Simulation summary

We ran r2SCAN on monoclinic Al4C4Th in P2/m, monoclinic and found that its bulk modulus is 141 GPa.
We ran r2SCAN on orthorhombic AsNa2NbO6 in Ima2, orthorhombic and found that its bulk modulus is 127 GPa.